First-principles data

According to HSE, AlCrO3 [R-3] (temperature: 300) has a proportion of heat-carrying phonon scattering due to 4-phonon interactions at 300 K (Peierls-Boltzmann equation, HSE06 hybrid functional) of 2.1 % and a phonon mean free path at 50% cumulative lattice thermal conductivity at 300 K (BTE, HSE06) of 74.4 nm.

According to HSE, Ba2IrO5 [Pnma] (temperature: 300) has a proportion of heat-carrying phonon scattering due to 4-phonon interactions at 300 K (Peierls-Boltzmann equation, HSE06 hybrid functional) of 16.3 % and a phonon mean free path at 50% cumulative lattice thermal conductivity at 300 K (BTE, HSE06) of 6.9 nm.